Calculated properties

Experimentally, HfTiO4 (orthorhombic, Pbcn) has an optical gap of 3.42 eV (film, as deposited, indirect allowed transition, XPS Hf:Ti 0.48:0.52, optical absorption).
Q: What does optB88-vdW give for a Bi_Ti center in HfTiO4 [P21212] (1 of 4 replaced)?
A: The computed maximum bandgap in the neighbourhood of the Fermi energy is 1.735 eV and the computed occupied-unoccupied gap is 0.000 eV.